Simulation summary

| Formula | Functional | d(Zr–H) in the adsorbate [angstrom] | Length of the longest Zr-Cl bond within the adsorbed species [angstrom] |
|---|---|---|---|
| Zr(C2H4)Cl3 adsorbed on Al-terminated D023-ZrAl3(110) | rev-vdW-DF2 | 2.25 | 2.56 |